DFT results

Formula; Symmetry; System; Theory; Lowest optical phonon frequency at Γ (imaginary shown as negative) [cm^-1]; Mean clamped-ion dielectric constant; Static refractive index n(0) averaged over directions; Optical birefringence (extraordinary minus ordinary)
CaBi2SnO6; R3; at a pressure of 6 GPa; DFT-r2SCAN; 79.74; 5.235; 2.288; -0.073